Calculated properties

We ran DFT-r2SCAN on Li2YLuS4 in I-4m2, tetragonal and found that its V/N is 20 Å^3/atom.